DFT results

Calculations on SiI4 adsorbed on Si-terminated t-MoSi2(112) with r²SCAN+rVV10//rev-vdW-DF2 (remark: the same calculation in rev-vdW-DF2 missed its lab check; an adsorbate has partly split; some starts fell apart, so it may be short-lived) yield an adsorption energy (negative if bound) of -1.98 eV and a formation energy (against HI(g), SiH4(g) and H2(g)) of -4.74 eV.
Calculations on Mo(NMe2)4 adsorbed on amorphous HfO2 with 6.7 OH per nm² (coverage 0.84 × 10¹⁴ cm⁻², molecular state) with r²SCAN+rVV10 (remark: not checked against measurements; a lower magnetic state wasn't used; one small patch, and a learned potential made the glass; at best metastable, as a reacted form is lower in r2SCAN+rVV10) yield an adsorption energy (negative if bound) of -1.48 eV.
Calculations on aniline adsorbed on fluorinated monoclinic ZrO2(-111), with 18.0 F per nm² (coverage 0.75 per nm², intact) with HSE06-D3//r²SCAN+rVV10 (remark: not checked against measurements; the surface is metastable, as it has a lower form; a bond of the surface opens) yield an adsorption energy (negative if bound) of -1.52 eV.
With ωB97M-V//r²SCAN+rVV10, we obtain for COS adsorbed at the bare (101) facet of anatase-phase TiO2 (coverage 0.86 × 10¹⁴ cm⁻², molecular state) (remark: not checked against measurements) an adsorption energy (negative if bound) of -0.50 eV.
With ωB97M-V//r²SCAN+rVV10, we obtain for Sn(NMe2)4 adsorbed on a free monolayer of MoS2, with one top S in 16 missing (coverage 0.72 × 10¹⁴ cm⁻², molecular state) (remark: not checked against measurements) an adsorption energy (negative if bound) of -0.95 eV.
Calculations on SiMe3(NEt2) adsorbed on β-Si3N4(0001) with 6.0 F and 6.0 NH per nm² (coverage 0.67 × 10¹⁴ cm⁻², molecular state) with HSE06-D3//r²SCAN+rVV10 (remark: not checked against measurements) yield an adsorption energy (negative if bound) of -0.63 eV.
With RPBE//rev-vdW-DF2, we obtain for surface-bound AlClI2 on aluminum-terminated θ-CuAl2(001) (remark: the same calculation in rev-vdW-DF2 missed its lab check) an adsorption energy (negative if bound) of -1.29 eV and a formation energy (against Al(s), HCl(g), HI(g) and H2(g)) of -4.03 eV.
Calculations on C2H6/NbSi2(10-12) (Si-terminated) with RPBE//rev-vdW-DF2 (remark: the same calculation in rev-vdW-DF2 missed its lab check) yield an adsorption energy (negative if bound) of 0.11 eV and a formation energy (against CH4(g) and H2(g)) of 0.93 eV.